1. sublimation 1/2 Ga2(C2H7N2)2(Me)4(s) → GaC4H13N2(g) (C2H7N2 has SMILES CN(C)[NH-]), 1 formula unit per primitive cell of the P-1 molecular crystal: rev-vdW-DF2 (remark: this method missed its lab check on differences between like compounds) change in zero-point energy on sublimation -8.0 kJ/mol
2. solid Cu(C11H19O2)(C8H18Si2) (C11H19O2 has SMILES CC(C)CC(=O)C=C([O-])C(C)(C)C, C8H18Si2 has SMILES C[Si](C)(C)C#C[Si](C)(C)C), P21/c molecular crystal with 4 formula units in the primitive unit cell: rev-vdW-DF2 (remark: this method missed its lab check on differences between like compounds) change in zero-point energy on sublimation -4.2 kJ/mol
3. bulk solid RhF6, molecular crystal, space group Pnma, 4 formula units per primitive cell, hypothetical packing copied from the Ir analogue: rev-vdW-DF2 (remark: this method missed its lab check on differences between like compounds) change in zero-point energy on sublimation -2.0 kJ/mol
4. sublimation reaction 1/2 Ga2(NiPr2)2H4(s) = GaC6H16N(g), molecular crystal, SG C2/c, 2 f.u./primitive cell, hypothetical packing modeled on the Al analog: rev-vdW-DF2 (remark: this method missed its lab check on differences between like compounds) change in zero-point energy on sublimation -7.2 kJ/mol
5. solid Co(C7H10N2)2(C8H5F3NO)2 (C7H10N2 has SMILES CN(C)c1ccncc1, C8H5F3NO has SMILES [O-]C(=Cc1ccccn1)C(F)(F)F), 1 formula unit per primitive cell of the P-1 molecular crystal: rev-vdW-DF2 (remark: this method missed its lab check on differences between like compounds; a free molecule has an imaginary mode) change in zero-point energy on sublimation -5.7 kJ/mol
6. solid In(C9H19N)(C3HF6O)3 (C9H19N has SMILES CC1(C)CCCC(C)(C)N1, C3HF6O has SMILES [O-]C(C(F)(F)F)C(F)(F)F), P21/c molecular crystal with 4 formula units in the primitive unit cell: rev-vdW-DF2 (remark: this method missed its lab check on differences between like compounds) change in zero-point energy on sublimation -3.4 kJ/mol
7. solid Zn(tmeda)Cl2, P21/c molecular crystal with 4 formula units in the primitive unit cell: rev-vdW-DF2 (remark: this method missed its lab check on differences between like compounds) change in zero-point energy on sublimation -3.9 kJ/mol
8. solid Cu(C7H10F6NO)2 (C7H10F6NO has SMILES CNC(C)CC([O-])(C(F)(F)F)C(F)(F)F), P2/c molecular crystal with 2 formula units in the primitive unit cell: rev-vdW-DF2 (remark: this method missed its lab check on differences between like compounds) change in zero-point energy on sublimation -3.6 kJ/mol
9. sublimation 1/2 Ga2(dmae)2Cl4(s) → GaC4Cl2H10NO(g), P21/c molecular crystal with 2 formula units in the primitive unit cell: rev-vdW-DF2 (remark: this method missed its lab check on differences between like compounds) change in zero-point energy on sublimation -4.8 kJ/mol